Simulation summary

Q: What does LAK on r²SCAN geometries give for an O atom (bonded to 1 In and 2 Ga; 3.32 Å from the defect) at an O vacancy (charge 0; the missing O was bonded to 1 In and 2 Ga; nearest metals In at 1.5 Å, Ga at 1.8 Å, Ga at 2.5 Å, Ga at 3.0 Å and Ga at 3.6 Å) in amorphous In-Ga-O with In:Ga = 1:1 (remark: such values missed their lab check; a learned potential made the glass)?
A: The oxygen-17 quadrupolar coupling C_Q is 4.55 MHz.